MACE-MPA-0 (machine-learned potential) predicts that a (110) slab of half-Heusler BiLuPt (t_film = 11.8 Å) has a surface energy σ of 0.9 J/m².
AM05 gives a (100) slab of Al2As2InP [Imm2] (t_film = 8.2 Å) (remark: doubtful: it includes the strain energy of another functional's geometry) a surface energy σ of 0.7 J/m².
DFT (PBEsol) gives a (11-20) slab of zinc tin nitride (ZnSnN2) [P-6m2] (t_film = 5.4 Å) a surface energy σ of 1.1 J/m².
DFT (PBE) predicts that a (110) slab of Ru-Fe-Ni compound RuFe2Ni [P4/mmm] (t_film = 8.4 Å) has a surface energy σ of 2.0 J/m².
DFT (PBEsol) predicts that a (111) slab of L12 Cu3Pt (t_film = 6.5 Å) (remark: doubtful: it includes the strain energy of another functional's geometry) has a surface energy σ of 1.7 J/m².
DFT (LDA) gives a (010) slab of Nb-W compound NbW [Cmmm] (t_film = 11.4 Å) (remark: doubtful: it includes the strain energy of another functional's geometry) a surface energy σ of 3.1 J/m².
DFT (LDA) gives a (010) slab of platinum germanide (PtGe2) [Pnnm] (t_film = 9.3 Å) (remark: doubtful: it includes the strain energy of another functional's geometry) a surface energy σ of 1.4 J/m².
MACE-MPA-0 (machine-learned potential) gives the (11-20) surface of ScCuS2 [P3m1] (7.4 Å film) a surface energy σ of 0.6 J/m².
PET-OMat-S (machine-learned potential) gives a (100) slab of Ni-Ag compound Ni5Ag2 [C2/m] (t_film = 10.2 Å) a surface energy σ of 1.6 J/m².
DFT (PBEsol) gives a (111) slab of cuprite Cu2O (t_film = 10.0 Å) (remark: doubtful: it includes the strain energy of another functional's geometry) a surface energy σ of 1.0 J/m².
DFT (r2SCAN) gives a (100) slab of AlGaO6Te [P-421m] (t_film = 6.9 Å) a surface energy σ of 1.5 J/m².
DFT (PBEsol) predicts that a (10-11) slab of Ni-Cu compound Ni2Cu3 [R-3m] (t_film = 4.3 Å) has a surface energy σ of 2.3 J/m².
DFT (PBEsol) gives a (100) slab of tantalum niobium selenide (TaNbSe8) [P422] (t_film = 11.8 Å) a surface energy σ of 0.2 J/m².
PET-OMAD-S (machine-learned potential) gives a (110) slab of rock-salt PbSe (t_film = 8.6 Å) a surface energy σ of 0.3 J/m².
DFT (r2SCAN) predicts that a (010) slab of orthorhombic F2Pb (t_film = 9.6 Å) (remark: doubtful: it includes the strain energy of another functional's geometry) has a surface energy σ of 0.4 J/m².
DFT (r2SCAN) gives a (0001) slab of hexagonal close-packed Ir (t_film = 15.6 Å) (remark: doubtful: it includes the strain energy of another functional's geometry) a surface energy σ of 2.3 J/m².
EAM (force field) predicts that a (010) slab of W-Mo compound WMo [Cmmm] (t_film = 9.0 Å) has a surface energy σ of 2.4 J/m².
PW91 gives the (100) surface of CoPtSi2 [Pmn21] (10.3 Å film) (remark: doubtful: it includes the strain energy of another functional's geometry) a surface energy σ of 2.0 J/m².
DFT (PBE) gives a (110) slab of ruthenium cobalt silicide (RuCoSi2) [P4/mmm] (t_film = 6.2 Å) a surface energy σ of 1.2 J/m².
MACE-MPA-0 (machine-learned potential) gives a (10-10) slab of palladium nickel silicide (PdNiSi) [P-62m] (t_film = 5.3 Å) a surface energy σ of 1.7 J/m².
MACE-MPA-0+D3(BJ) (machine-learned potential) predicts that a (001) slab of yttrium tantalum oxide (YTaO4) [P21/c] (t_film = 11.3 Å) has a surface energy σ of 1.4 J/m².
MACE-MPA-0 (machine-learned potential) gives a (11-20) slab of AlCNb2 MAX phase [P63/mmc] (t_film = 7.8 Å) a surface energy σ of 2.3 J/m².
DFT (PBEsol) gives the (001) surface of IrRh2Al3 [C2/m] (12.6 Å film) a surface energy σ of 2.0 J/m².
DFT (PBEsol) gives a (110) slab of hafnium titanium silicide (HfTiSi4) [F222] (t_film = 6.3 Å) a surface energy σ of 2.4 J/m².
DFT (PBE) gives a (010) slab of GeSiW [Fmm2] (t_film = 20.9 Å) a surface energy σ of 1.9 J/m².
DFT (PBE) predicts that a (001) slab of CNNb2 [Pmmn] (t_film = 6.3 Å) (remark: doubtful: it includes the strain energy of another functional's geometry) has a surface energy σ of 1.9 J/m².
DFT (LDA) predicts that a (10-10) slab of titanium molybdenum nitride (TiMoN2) [P-3m1] (t_film = 9.8 Å) (remark: doubtful: it includes the strain energy of another functional's geometry) has a surface energy σ of 2.4 J/m².
DFT (PBEsol) predicts that the (010) surface of LiMg2Sn [Cm] (10.0 Å film) (remark: doubtful: it includes the strain energy of another functional's geometry) has a surface energy σ of 0.7 J/m².
EAM (force field) predicts that a (11-20) slab of L11 CuNi [R-3m] (t_film = 4.9 Å) has a surface energy σ of 1.9 J/m².
MACE-MPA-0 (machine-learned potential) predicts that the (100) surface of TiSi [Cmmm] (9.0 Å film) has a surface energy σ of 1.8 J/m².
DFT (PBEsol) gives the (11-20) surface of SnGeSTe [R3m] (6.2 Å film) a surface energy σ of 0.4 J/m².
MACE-MPA-0 (machine-learned potential) predicts that a (100) slab of Pt-Ni-Al compound PtNi3Al4 [Cmmm] (t_film = 8.7 Å) has a surface energy σ of 1.9 J/m².